First-principles data

Crystal  Method  Remark  Result
homogeneous gas reaction in which SiF4 and SiH3N(CH3)2 swap ligands to yield SiF3N(CH3)2 and SiH3F  PBE0-D3(BJ)//ωB97X-D3(BJ)  not checked against measurements  activation enthalpy ΔH‡ at 298 K for the singlet pathway from isolated reactants 36.8 kJ mol⁻¹
the gas-phase protolysis SiCl4 + HN(CH3)2 → SiCl3N(CH3)2 + HCl  PW6B95-D3(BJ)//ωB97X-D3(BJ)  the same calculation in ωB97M-V missed its lab check on activation energies  activation enthalpy ΔH‡ at 298 K for the singlet pathway from isolated reactants 36.2 kJ mol⁻¹
oxidative addition Ni(PF3)3(g) + HCl(g) → NiHCl(PF3)3(g)  PBE0-D3(BJ)//ωB97X-D3(BJ)  the same calculation in ωB97M-V missed its lab check on activation energies  activation enthalpy ΔH‡ at 298 K for the singlet pathway from isolated reactants 1.1 kJ mol⁻¹
gas-phase reaction NbI5 + NH3 → NbI4(NH2) + HI  PBE0-D3(BJ)//ωB97M-V  not checked against measurements; the saddle lies below the separated products; the barrier from the reactants' complex may be much higher  enthalpy of activation at 298 K (one step, relative to separated reactants) 31.0 kJ mol⁻¹
gas-phase reaction BCl2(NiPr2) → BCl2(NHiPr) + propene  r2SCAN-D4//PBE0-D3(BJ)  not checked against measurements  ΔH‡ (298 K), one step 283.5 kJ mol⁻¹
gas-phase reaction GeH4 + CH3OH → GeH3OCH3 + H2  PW6B95-D3(BJ)//ωB97X-D3(BJ)  the same calculation in ωB97M-V missed its lab check on activation energies  activation enthalpy ΔH‡ at 298 K for the singlet pathway from isolated reactants 174.0 kJ mol⁻¹
gas-phase reaction InH2(NiPr2) → InH2(NHiPr) + propene  CCSD(T)//PBE0-D3(BJ)  not checked against measurements  ΔH‡ (298 K), one step 264.8 kJ mol⁻¹
gas-phase reaction AlH2(iPr) → AlH3 + propene  ωB97M(2)//PBE0-D3(BJ)  the same calculation in ωB97M-V missed its lab check  ΔH‡ (298 K), one step 119.6 kJ mol⁻¹
the gas-phase protolysis Ga(C2H5)3 + HCOOH → Ga(C2H5)2(HCOO) + C2H6  r2SCAN-D4//ωB97X-D3(BJ)  the same calculation in ωB97M-V missed its lab check on activation energies  activation enthalpy ΔH‡ at 298 K for the singlet pathway from isolated reactants -54.2 kJ mol⁻¹
gas-phase reaction RuCp(allyl)(CO) + H2 → Ru(allyl)H(CO) + CpH  PBE0-D3(BJ)  not checked against measurements; the saddle lies below the separated products; oxidative addition wasn't searched  enthalpy of activation at 298 K (one step, relative to separated reactants) 186.3 kJ mol⁻¹; ΔS‡ (298 K, 1 bar), one step, relative to separated reactants -106 J/(mol K)
gas-phase reaction Hf(NEtMe)4 + H2S → Hf(NEtMe)3(SH) + HNEtMe  ωB97M(2)//PBE0-D3(BJ)  not checked against measurements; the barrier from the reactants' complex may be much higher  enthalpy of activation at 298 K (one step, relative to separated reactants) 4.8 kJ mol⁻¹
gas-phase reaction Ta(tBu)F4 → TaHF4 + Me2C=CH2  ωB97M-V//PBE0-D3(BJ)  not checked against measurements  ΔH‡ (298 K), one step 132.5 kJ mol⁻¹; one-step Gibbs energy of the transition state relative to the reactants at 298 K and 1 bar 137 kJ mol⁻¹; one-step Gibbs energy of the transition state relative to the reactants at 500 K and 1 bar 140 kJ mol⁻¹; one-step Gibbs energy of the transition state relative to the reactants at 700 K and 1 bar 144 kJ mol⁻¹